DFT results

r2SCAN predicts that a Ni-on-Pd substitution (NiPd) in tetragonal Ca3Pd4Al4 (I-42m) (on 1 of 12 sublattice sites) has a ΔE_sub of 1.10 eV.
MACE-MPA-0 (machine-learned potential) gives Fe substituting for Ni in HfNiP (P-6m2) (1 in 12) a ΔE_sub of 0.67 eV.
r²SCAN+SOC gives an Ag-on-Au substitution (AgAu) in auricupride (AuCu3) (on 1 of 8 sublattice sites) a ΔE_sub of 0.59 eV.
LDA gives As substituting for Sn in Ti3Sn (Pm-3m) (1 in 8) (remark: doubtful: it includes the strain energy of another functional's geometry) a ΔE_sub of -1.00 eV.
r²SCAN+D3(BJ) predicts that a Na-on-Ti substitution (NaTi) in orthorhombic TiAl2 (Cmmm) (on 1 of 12 sublattice sites) (remark: doubtful: it includes the strain energy of another functional's geometry) has a ΔE_sub of 2.66 eV.
MACE-MPA-0 (machine-learned potential) predicts that Sb substituting for S (next to 3 Mo) in TaMoSSe3 (P3m1) (1 in 6) (remark: doubtful: it includes the strain energy of another functional's geometry) has a ΔE_sub of 1.81 eV.
PBEsol predicts that a Sc-on-Cu substitution (ScCu) (site 1 of 2) in tetragonal Cu3AsSe4 (I-42m) (on 1 of 12 sublattice sites) has a ΔE_sub of -2.26 eV.
PBEsol gives P substituting for S (5-fold site) in In3S4 (P-1) (1 in 20) a ΔE_sub of 0.76 eV.